NbS3-I (P-1) | rev-vdW-DF2 | volume per atom 19.0 A^3/atom